DFT results

formula; space group; theory; average volume per atom [Å³ per atom]
MoMn2; C2/m, No. 12; DFT (PBEsol); 12.3